Simulation summary

According to HSE, a Li–vacancy defect pair (Li$_{Ga}$–V$_{N}$) in hexagonal GaN (charge 0, spin 1/2, about Cs symmetry, nucleus: Ga with 4 N at 1.94 to 1.97 Å, 3.08 Å from the atom with the most spin, mean of 2 alike) (remark: this charge is never the stable one) has an e²qQ/h for ⁶⁹Ga of 7.93 MHz, an EFG asymmetry parameter η of 0.57, a net spin within the atom's Voronoi cell of 0.004 electrons, a spin-up minus spin-down s occupation in the atom's PAW sphere of 0.001 electrons, a N$_{p}$↑ − N$_{p}$↓ in the atom's PAW sphere of 0.002 electrons and a d contribution to the site's PAW-sphere spin magnetisation of 0.001 electrons.